optB86b-vdW run on rhombohedral ordered Zr0.5Ti0.5N [R-3m, rhombohedral] finished: DOS near E_F (about ±0.4 eV) = 0.368 states/eV per atom
r²SCAN run on tetragonal NbSiAs [P4/nmm, tetragonal] finished: DOS near E_F (about ±0.4 eV) = 0.221 states/eV per atom